{"compound": "am-InGaZnO4", "system": "In atom (neighbours O at 2.06, 2.09, 2.13, 2.18 and 2.27 Å; nearest metal Ga at 2.95 Å; 5.28 Å from the defect) at an O vacancy holding one H (charge 0; as H on metal; the missing O was bonded to 2 In and 1 Zn; nearest metals In at 1.9 Å, In at 2.2 Å, Zn at 2.4 Å, Ga at 3.4 Å and Ga at 3.6 Å)", "method": "DFT-r2SCAN", "remark": "not checked against measurements; a learned potential made the glass; it may ionize in a larger cell; this method's Ga and In couplings were 30 to 70% too small in two measured radicals; the isotropic part lacks core polarization; this form is never the stable one in HSE06", "isotropic ¹¹⁵In hyperfine coupling [MHz]": 103, "principal ¹¹⁵In hyperfine value (smallest in size) [MHz]": 102, "principal ¹¹⁵In hyperfine value (middle in size) [MHz]": 102, "principal ¹¹⁵In hyperfine value (largest in size) [MHz]": 106}